First-principles data

SevenNet-l3i5 (machine-learned potential) gives YCu4AlGa (space group I-4m2, No. 119) an energy of mixing ΔE_mix (reference states: YCu4Al2 and YCu4Ga2, both in space group I4/mmm) of -7.001 meV per atom.